Compound, Space group, Functional, Shear modulus of elasticity [GPa], Elastic modulus (E) [GPa], Poisson's ratio (μ), Density [g cm⁻³], Bulk modulus B [GPa], Universal anisotropic index, measured
SrPdPt2Ga4, R-3m, r²SCAN, 34.4, 90.9, 0.32, 9.63, 81.2, 2.7, -
TcCuO4, "Cmcm, no. 63", r²SCAN, 20.9, 54.0, 0.29, 4.79, 38.6, 1.4, -
PdScSi2, "Cmcm, no. 63", r²SCAN, 58.8, 154, 0.31, 5.25, 129, 0.28, -
Al3RhMg2, "R-3m, no. 166", r²SCAN, 68.1, 167, 0.22, 3.87, 100, 0.37, -
InNb4B2S, "P-6m2, no. 187", r²SCAN, 112, 274, 0.22, 7.29, 165, 0.09, -
Pd2IrRh5, "I4/mmm, no. 139", r²SCAN, 128, 330, 0.29, 13.6, 259, 0.24, -
PtY2Si2, "C2/m, no. 12", r²SCAN, 64.3, 162, 0.26, 7.13, 110, 0.16, -
SnNiTeO6, "P-31c, no. 163", r²SCAN+U, 69.8, 181, 0.29, 6.45, 136, 0.51, -
Pt3V2, "I4/mmm, no. 139", r²SCAN, 115, 295, 0.28, 15.8, 227, 0.76, -
LiH3As2O7, "C2/m, no. 12", r²SCAN, 25.4, 63.6, 0.25, 3.38, 42.0, 1.2, -
AlRuY, "Pnma, no. 62", r²SCAN, 37.2, 101, 0.35, 6.35, 115, 0.39, -
Ag2CuCoO4, P2/m, r²SCAN+U, 50.0, 137, 0.37, 7.40, 165, 6.1, -
PdGeF6, "R-3, no. 148", r²SCAN, 27.3, 65.3, 0.20, 4.87, 33.9, 4.7, -
Ga3OsTb, "Pm-3m, no. 221", r²SCAN, 70.8, 180, 0.27, 10.6, 133, 0.40, -
PrAl3(BO3)4, C2/c, r²SCAN, 86.9, 227, 0.31, 4.10, 187, 0.54, -
Na2Ba2B10O17(OH)2, C2, r²SCAN, 41.0, 106, 0.30, 3.42, 86.4, 3.5, -
Co2Ni2Pt, C2/m, r²SCAN, 90.7, 239, 0.32, 12.2, 214, 1.2, -
In2Zn3F8, "C2/m, no. 12", r²SCAN+rVV10, 7.7, 20.8, 0.35, 4.48, 18.2, 7.3, -
Mg8Au6Al, R-3, r²SCAN, 35.3, 92.0, 0.30, 7.94, 77.9, 0.22, -
Zr6CN, P-31c, r²SCAN, 58.7, 153, 0.31, 6.36, 132, 0.35, -
BaCaVO9P2, "P2_1/c, no. 14", r²SCAN+U, 39.6, 103, 0.30, 3.95, 84.6, 0.65, -
KVP2O7, P21/c, r²SCAN+U, 41.2, 99.3, 0.21, 3.00, 55.0, 0.81, -
SnZn3S2F6, "P-3m1, no. 164", r²SCAN, 24.9, 63.0, 0.27, 4.52, 43.4, 0.30, -
hexagonal HoO3H3, -, r²SCAN, 37.6, 98.6, 0.31, 6.09, 84.9, 0.20, density = 6.02 g/cm³